compound, space group, system, functional, remark, result
rhombohedral SnZrNi₂O₆, R3, "point defect Vac_{Sn}⁰, 40-site supercell", GAM, "not the ground state; doubtful: the moment doesn't fit the electron count, so bands are partly filled on this k-mesh", total spin magnetic moment of the cell 12.52 μB; highest spin moment of any atom 1.488 μB
tetragonal ordered Cs₀.₅K₀.₅NaTe, P4mm, "point defect Vac_{Na}⁰, 24-site supercell", WC, doubtful, total spin magnetic moment of the cell 0.997 μB
monoclinic GaZn₂AgSe₄, Pm, "point defect Co_{Ga}, 1 in every 4 substituted", r²SCAN, "doubtful: the moment doesn't fit the electron count, so bands are partly filled on this k-mesh", total spin magnetic moment of the cell 2.222 μB; highest spin moment of any atom 2.362 μB
tetragonal ordered USi₀.₅Ge₀.₅O₄, I4̄, "point defect N_{O} (next to 1 Ge), doped with 6.25% nitrogen", AK13, -, total spin magnetic moment of the cell 6.998 μB; highest spin moment of any atom 1.938 μB